Simulation summary

Compound & Case & Method & Remark & Result \\
\hline
Zn at the Σ9 symmetric tilt grain boundary with [1$\bar{1}$0] tilt axis and (221) habit plane in fcc Rh & Γ = 1/0.87 atoms/nm² & r2SCAN & not checked against measurements; the host has moments that may be an artifact & solute energy at the most stable free-surface site on either side of the fracture, relative to substitutional solution in bulk Rh (negative = segregates) -0.80 eV \\
Mo at the coincidence interface of Rh(111) with TiN(001) & one solute atom per 1.00 nm², matched at 16:11 surface cells, rotated by 4.3°, TiN strained by 2.4% and -0.8% & r2SCAN & not checked against measurements; an idealized interface, with no sites tried inside the TiN; the host has moments that may be an artifact & ΔE$_{seg}$ (free surface) for a solute moving from a bulk Rh substitutional site onto the TiN fracture surface, negative if bound 5.11 eV \\